DFT results

compound, space group, case, theory, result
MoPt7, "I4/mmm, no. 139", "V_Pt⁰ (next to 12 Pt), 40-atom host supercell", r2SCAN, density of states within about 0.4 eV of the Fermi energy 1.099 states/eV per atom
VMo2TaS8, Pmm2, "neutral S vacancy (next to 2 Mo and 1 V), 24-atom cell", rVV10, density of states within about 0.4 eV of the Fermi energy 0.515 states/eV per atom
NbSe2, "P63/mmc, no. 194", "Li_Nb (site 1 of 2), on 1 of 12 sublattice sites", optPBE-vdW, density of states within about 0.4 eV of the Fermi energy 0.645 states/eV per atom
sudovikovite (PtSe2), -, "Mg_Pt, on 1 of 9 sublattice sites", r2SCAN, density of states within about 0.4 eV of the Fermi energy 0.257 states/eV per atom
Co2AlSi2, P-3m1, "Mg substituting for Si, 16.7% Mg", N12, density of states within about 0.4 eV of the Fermi energy 0.537 states/eV per atom
CuInMgPt, "F-43m, no. 216", "Co_Cu, on 1 of 8 sublattice sites", r2SCAN+rVV10, density of states within about 0.4 eV of the Fermi energy 0.310 states/eV per atom; near-EF spin polarization -4.19 %; total spin magnetic moment of the cell 1.627 μ_B; maximum site-projected spin moment 1.755 μ_B
MgCr5S8, I-4m2, "neutral Cr vacancy (6-fold site), 28-atom cell", PBEsol, density of states within about 0.4 eV of the Fermi energy 0.321 states/eV per atom; near-EF spin polarization 95.33 %; total spin magnetic moment of the cell 26 μ_B; maximum site-projected spin moment 2.941 μ_B
Cr4HfW, "F-43m, no. 216", "Cu_Cr, on 1 of 16 sublattice sites", rMS-RPBEl, density of states within about 0.4 eV of the Fermi energy 0.909 states/eV per atom
Y3InN2, P63/mmc, "Bi substituting for Y (3-fold site), 1 in 18", r2SCAN+SOC, density of states within about 0.4 eV of the Fermi energy 0.298 states/eV per atom
Pt3Si, "Pnma, no. 62", -, MS-B86bl, density of states within about 0.4 eV of the Fermi energy 0.327 states/eV per atom
Al7La2Mg, "P-4m2, no. 115", -, MN12-SX, density of states within about 0.4 eV of the Fermi energy 0.401 states/eV per atom
Ca6Eu, "R-3, no. 148", -, r2SCAN, density of states within about 0.4 eV of the Fermi energy 1.412 states/eV per atom; near-EF spin polarization 24.28 %; maximum site-projected spin moment 7.357 μ_B